Simulation summary

## rhombohedral vanadium diselenide (VSe₂) (R3m, No. 160), at 3 GPa
PBEsol+SOC results
mean density of states in a window of roughly ±0.2 eV centred on E_F: 0.551 states/eV per atom
largest local magnetic moment (spin contribution): 0.738 Bohr magnetons
maximum on-site orbital magnetic moment (absolute value): 0.003 Bohr magnetons

## tetragonal CaZrCu₂ (P4/mmm, No. 123), on the lattice of CaZrIr2
HSE06 hybrid DFT results
mean density of states in a window of roughly ±0.2 eV centred on E_F: 0.690 states/eV per atom